Simulation summary

InAlP2 (P-4m2), interstitial As; DFT-HSE06; distance from the As atom to its nearest neighbour, P (charge +3) 2.40 Å; distance from the As atom to its nearest neighbour, P (charge +1) 2.31 Å; distance from the As atom to its nearest neighbour, P (charge 0) 2.27 Å; distance from the As atom to its nearest neighbour, Al (charge -1) 2.32 Å